DFT results

Q: What does scalar-relativistic ωB97M-V give for an isolated pair of neutral H and Os atoms (lowest electronic state found, relative to the separate atoms) (remark: not checked against measurements)?
A: The energy relative to the separated atoms at R = 0.07 Å is 8261.3 eV, the energy relative to the separated atoms at R = 0.1 Å is 4704.1 eV, the energy relative to the separated atoms at R = 0.125 Å is 3219.5 eV, the energy relative to the separated atoms at R = 0.15 Å is 2304.0 eV, the energy relative to the separated atoms at R = 0.2 Å is 1279.8 eV and the energy relative to the separated atoms at R = 0.25 Å is 777.5 eV.

Q: What does HSE06 give for nitrogen vacancy near the SiO2/GaN(1-100) interface (4.4 Å from the interface 2 plane, in GaN, coordinated to 4 Ga) (remark: one site in one model; this method missed its lab check)?
A: The optical (vertical) defect level for charge +1 → 0, referenced to the valence band edge of GaN is 3.65 eV, the E_rel (q: +1 → 0, after the vertical transition) is 0.68 eV, the optical (vertical) defect level for charge 0 → +1, referenced to the valence band edge of GaN is 2.15 eV, the E_rel (q: 0 → +1, after the vertical transition) is 0.82 eV and the ΔQ between the relaxed geometries of charge states +1 and 0 is 3.5 amu^½ Å.

Task: estimate the PBEsol ΔSCF on r2SCAN geometries result for F(i)–F(i) in 4H-SiC (4H polytype, charge 0, atom: F with 1 C at 1.57 Å and 1 Si at 1.67 Å, part of the defect) (remark: such values missed their lab check, which had only other elements).
Answer: F 1s binding energy minus that of fluorine substituting for carbon in charge state +1 -0.03 eV

Q: What does r2SCAN give for an O atom (bonded to 3 Ga; 3.92 Å from the defect) at an O vacancy holding one H (charge -1; as H on metal; the missing O was bonded to 3 Ga; nearest metals Ga at 1.5 Å, Ga at 1.7 Å, Ga at 1.9 Å, Ga at 3.3 Å and Ga at 3.5 Å) in non-crystalline Ga-Zn oxide of metal composition Ga:Zn = 5:1 (remark: such values missed their lab check; a learned potential made the glass; metals trap two of the electrons, and in HSE06 such forms are almost never as stable as charge +1)?
A: The oxygen-17 quadrupolar coupling C_Q is 6.39 MHz and the electric field gradient asymmetry parameter is 0.39.

Task: estimate the r2SCAN+rVV10 result for the reaction O-TaCl4* + SiH4 → O-TaHCl3* + SiH3Cl (ligand swap with a co-reactant; following O-H* + TaCl5 → O-TaCl4* + HCl; the grafted Ta is bonded to one O and one OH of the surface) on SiO2(101) surface (α-cristobalite) bearing 4.9 OH/nm² as single silanols (slab model with a 1.63 nm² lateral cell) (remark: not checked against measurements).
Answer: transition-state energy relative to the adsorbed state 1.03 eV, ΔE‡ measured from the infinitely separated reactants 0.76 eV, Ea,rev (from adsorbed products) 0.47 eV and maximum uphill energy along the full pathway through desorption, from any state to any later one 1.03 eV

Task: estimate the RPBE//r2SCAN+rVV10 result for the reaction Ni* + 2 Cl* + 2 NH3(g) → NiCl2(NH3)2(g) at the added Ni atom (originally bonded to 4 Cl) on NiCl2(10-14) with one added NiCl2 unit (1.44 nm² cell) (remark: not checked against measurements; another spin state is close in energy; its electronic state is in doubt).
Answer: overall reaction energy per removed atom -1.62 eV

Task: estimate the r2SCAN-D4/SMD//B3LYP-D4 with 12 explicit outer waters result for the aqueous equilibrium [AlF3(H2O)3] + F⁻ ⇌ [AlF4(H2O)2]⁻ + H2O (remark: the same calculation in ωB97M-V/SMD missed its lab check; the method's mean absolute error on like measurements is 1.9 log units).
Answer: log K for binding at 25 °C 2.9

Q: What does ωB97M-V//ωB97X-D3(BJ) give for the reaction SnHF2(g) + e⁻ → SnHF⁺(g) + F⁻(g) + e⁻ (remark: not checked against measurements)?
A: The thermodynamic energy threshold E_thr at 0 K is 9.52 eV.